DFT results

The (10-10) surface of SrAu2Cu in R-3m (5.1 Å film) was studied in DFT (r2SCAN), where its surface formation energy equals 0.9 J/m².
Within BEEF-vdW, V5Ru2(100) in C2/m (slab thickness = 9.3 Å) is found to have a workfunction of 4.1 eV.
Within DFT (PBEsol), YPt2Al in R-3m (remark: without LO-TO splitting) is found to have a highest optical phonon frequency at Γ of 321 cm⁻¹.
Within hybrid DFT (HSE06), Ce4N2Se3 in C2/c is found to have a net magnetic moment μ of 0.4 μB per atom.
Within DFT (r2SCAN), a (100)-cut slab of MoAl (ca. 8 Å thick, outermost aluminum exchanged for silicon) is found to have a D(E) averaged from about 0.2 eV below to about 0.2 eV above E_F of 0.710 states/eV per atom.
A Ni_Ga center in Ga2SiO5 in Cmcm (12.5% Ni-doped) was studied in HISS, where its calculated largest E_g near the Fermi energy equals 3.477 eV, its calculated E_gap (HOMO-LUMO) equals 3.477 eV, its total magnetic moment per cell equals 1 μB and its highest spin moment of any atom equals 0.902 μB.
Within DFT (r2SCAN), a Ca_i× center in BaCaZnS3 in Cmcm (36 atoms per supercell, pure elements as reference) is found to have an E_f of 1.8 eV.
Within DFT (PBEsol), MgBeZn2O4 in I-42m is found to have a calculated VBM–CBM gap of 2.1 eV.
Within DFT (PBEsol), Sr2YCu3O6(101) in P4/mmm (slab thickness = 10.7 Å) is found to have a workfunction of 3.6 eV.
A sheet of MgMoF6 in C2/m (2 layers) was studied in HLE16, where its highest spin moment of any atom equals 1.971 μB.
Within PET-MAD-S 1.6 (machine-learned potential), Nb6WMo5 in Immm is found to have a bulk modulus of 150 GPa.
Sc4AlInSe2 in P2/m was studied in DFT (PBEsol), where its atomic volume equals 21 Å3/atom.